Calculated properties

compound; symmetry; case; method; remark; electron affinity χ [eV]; expt.
(110)-oriented CuInTeS surface; Cc; Te-terminated, with In beneath, from the bulk band edges; r²SCAN+rVV10; -; 4.41; -
(10-1)-oriented ordered SnSe0.75S0.25 surface; Pm; Sn-terminated, with Se and S beneath, from the bulk band edges; r²SCAN+rVV10; -; 4.13; -
(112)-oriented C10H20CaN2O8S2 surface; P-1; O-terminated, with H beneath, from the bulk band edges; HSE; -; 1.01; -
CdZnS2; P-4m2; (001) surface, ending in half a plane of Cd over S, from the bulk band edges; r²SCAN; -; 3.62; -
BaGa2As2; P21/c; (121) surface, ending in Ga over Ga and BaGaAs, from the bulk band edges; r²SCAN+rVV10; -; 2.55; -
Mn2SnS4; Cmmm; (201) surface, ending in Mn2SnS4 over Mn2SnS4, from the bulk band edges; r²SCAN; -; 4.89; -
(100)-oriented zinc nitride surface; Ia-3; terminated by a half-occupied layer of Zn, with a half-occupied layer of N, a half-occupied layer of N, a half-occupied layer of N, a half-occupied layer of Zn and 2 Zn beneath, from the bulk band edges; HSE; -; 3.45; -
(01-12)-oriented BiGaF6 surface; R-3; F-terminated, with 2 F beneath, from the bulk band edges; HSE; -; 2.91; -
(110)-oriented europium aluminum borate surface; C2; O-terminated, with O and Al beneath, from the bulk band edges; r²SCAN; -; 6.99; -
rutile SnO2; P42/mnm; (101) surface, ending in O over Sn, from the bulk band edges; HSE; -; 5.78; SnO2 (P42/mnm): electron affinity = 4.9 eV
(001)-oriented Pr2Mn3Sb4S12 surface; P-1; Mn-terminated, with S (out of SbS) and SbS beneath, from the bulk band edges; r²SCAN; 4f levels left out; 3.32; -
(010)-oriented strontium cobalt tungstate surface; P21/c; O-terminated, with O beneath, from the bulk band edges; r²SCAN+U; -; 3.38; -
BaAgSF; P4/nmm; (101) surface, ending in S over AgF, from the bulk band edges; r²SCAN; -; 3.17; -
AgCuCdSiS4; I-4; (112) surface, ending in S over 2 S, from the bulk band edges; HSE; -; 4.42; -
C24H28Nd2O26; P-1; (110) surface, ending in O (out of 4 O) over 3 H (out of CH4O), CHO (out of CH4O), 3 O (out of 4 O) and H, from the bulk band edges; r²SCAN+rVV10; 4f levels left out; 3.12; -
(103)-oriented MgNi2O3 surface; Immm; MgNi2O3-terminated, with MgNi2O3 beneath, from the bulk band edges; r²SCAN+U; -; 1.46; -
Ge7Si25; P1; (-212) surface, ending in Ge5Si11 over Ge2Si14, from the bulk band edges; HSE; -; 4.20; -
(111)-oriented strontium orthogermanate surface; Fddd; Sr-terminated, with O beneath, from the bulk band edges; r²SCAN; -; -0.37; -
(101)-oriented ordered AlSb0.5P0.5 surface; I-42d; terminated by a half-occupied layer of Al, with Sb beneath, from the bulk band edges; HSE; -; 3.71; -
(001)-oriented BiMnS2Cl surface; Pnma; Mn-terminated, with S beneath, from the bulk band edges; HSE; -; 4.18; -
(110)-oriented double perovskite Ba2YSbO6 surface; -; terminated by 2 O, with Ba2YSbO2 beneath, from the bulk band edges; r²SCAN; -; 1.26; -
(011)-oriented double perovskite LiLa2IrO6 surface; -; O-terminated, with La beneath, from the bulk band edges; r²SCAN; -; 3.68; -
(110)-oriented Ag5InF8 surface; C2/m; terminated by a half-occupied layer of Ag, with Ag and F beneath, from the bulk band edges; r²SCAN; -; 5.77; -
AgRhF6; P-1; (10-1) surface, ending in F over 2 F, from the bulk band edges; r²SCAN; -; 7.86; -